Computed values

Calculations on the reaction F* + H* → HF(g) (recombinative desorption) at an atom of a step's edge and a top atom bonded to it (C-F and Si-H) on H-covered 4H-SiC(0001) with bilayer steps, apart from the reacting sites (periodic surface cell, 2.62 nm²) with RPBE//r2SCAN+rVV10 (remark: not checked against measurements) yield a reaction energy to the separated products of 0.95 eV, a reaction energy to the adsorbed products, before desorption of 0.58 eV and an energy needed to release the adsorbed product into the gas phase of 0.37 eV. With optB88-vdW//rev-vdW-DF2, we obtain for MoO(OH)Cl₂(a) → MoO₂Cl₂(a) + H(a) on the Si-terminated (110) face of Mo₃Si (remark: this method puts whole depositions too far uphill) a surface reaction energy ΔE, each adsorbate in its own cell of 0.04 eV. With r2SCAN+rVV10//rev-vdW-DF2, we obtain for Al(CH₃)₂F(a) → Al(CH₃)₂(a) + F(a) on the Al-terminated (110) face of Al₃Ti (remark: this method puts whole depositions too far uphill) a surface reaction energy ΔE, each adsorbate in its own cell of 0.47 eV. Calculations on the etch step (*N)2(*NH)SiF + COF2(g) → (*N)2SiF2 + *NH(COF) (COF2 breaking the Si-N back bond (to *NH)) on Si₃N₄(0001) (β phase) covered by NH₂ at 6.0 per nm² and NH at 6.0 per nm² (1.50 nm^2 surface supercell) with RPBE//r2SCAN+rVV10 (remark: not checked against measurements; other bonds change too) yield a reaction energy from the separated reactants to the product, at the best site found of 1.88 eV. With RPBE//r2SCAN+rVV10, we obtain for the reaction SiH2Cl* → SiH2* + Cl* (decomposition of an adsorbed fragment; the group's Cl moves to a surface Si atom that is three or more bonds from its site, and its Si atom bonds to a surface Si atom that is bonded to its site) at two neighbouring rebonded atoms at a step's foot (Si-SiH2Cl and Si-Cl) on otherwise clean Si(001)-2×1 with rebonded SB steps (4.73 nm² cell) (remark: not checked against measurements; a bare dimer is flat rather than buckled in some state; its electronic state is in doubt; the steps were kept buckled, though a level form with spins is lower in some methods) a reaction energy of -0.16 eV and a reaction energy to the product, at the best site found of -0.09 eV. With rev-vdW-DF2, we obtain for the reaction hfac* + HCOOH* → Hhfac* + HCOO* on Ru(0001) (Hhfac: hexafluoroacetylacetone (enol), hfac: hexafluoroacetylacetonate) (remark: not checked against measurements) a surface reaction energy ΔE, each adsorbate in its own cell of -0.60 eV. Calculations on the reaction [C4H12NSi]* + Ru(tmm)(CO)3 → [C4H12NSi]Ru(tmm)(CO)2* + CO (Ru(tmm)(CO)3 = tricarbonyl(trimethylenemethane)ruthenium) at a full inhibitor layer of bis(dimethylamino)dimethylsilane (bound by SiMe2(NMe2)2 + H* → SiC4H12N* + C2H7N; 1.8 per nm²), less one molecule per cell, on amorphous Al2O3 with 7.2 OH per nm² (1.11 nm² cell) with r2SCAN+rVV10 (remark: not checked against measurements; one patch of a glass that a learned potential made; the slab has a lower form) yield a ΔE, separated reactants → adsorbed products of 0.46 eV and a ΔE_rxn (separated reactants → separated products) of 0.72 eV. With optB88-vdW//rev-vdW-DF2, we obtain for the reaction Rh(CH2CHCH2)2* → Rh(CH2CHCH2)(CH2CHCH)* + H* on Rh(211) (remark: this method puts whole depositions too far uphill) a surface reaction energy ΔE, each adsorbate in its own cell of -0.12 eV. Calculations on *CH₃C(CH₃)OH → *CH₃C(CH₃)O + *H over W(110) with rev-vdW-DF2 (remark: not checked against measurements) yield a surface reaction energy ΔE, each adsorbate in its own cell of -1.33 eV. With rev-vdW-DF2//r2SCAN+rVV10, we obtain for the reaction MoCl5 → MoCl4* + Cl* at a full inhibitor layer of (dimethylamino)trimethylsilane (bound by SiMe3(NMe2) + H* → SiC3H9* + C2H7N; 3.0 per nm²) on hydroxylated m-ZrO₂(-111) with 4.5 bridging OH/nm² (simulation cell cross-section 1.33 nm²) (remark: not checked against measurements; in the adsorbed product the ligand only bridges to the surface) a ΔE, separated reactants → adsorbed products of 0.19 eV. Calculations on H₂* + Cl* → HCl* + H* on NiAl (110), mixed Al–Ni terminated surface with optB88-vdW//rev-vdW-DF2 (remark: not checked against measurements) yield a surface reaction energy ΔE, each adsorbate in its own cell of 0.62 eV. Calculations on the reaction [C4H12NSi]* + Mo(cht)(CO)3 → [C4H12NSi]Mo(cht)(CO)2* + CO (Mo(cht)(CO)3 = tricarbonyl(cycloheptatriene)molybdenum) at a full inhibitor layer of bis(dimethylamino)dimethylsilane (bound by SiMe2(NMe2)2 + H* → SiC4H12N* + C2H7N; 2.1 per nm²), less one molecule per cell, on amorphous SiO₂ with 4.1 OH per 100 Å² of surface (simulation cell cross-section 1.45 nm²) with HSE06-D3(BJ)//r2SCAN+rVV10 (remark: not checked against measurements; one patch of a glass that a learned potential made; the reference layer relaxed to a lower form; the slab has a lower form) yield a ΔE, separated reactants → adsorbed products of 0.61 eV and a ΔE_rxn (separated reactants → separated products) of 0.85 eV.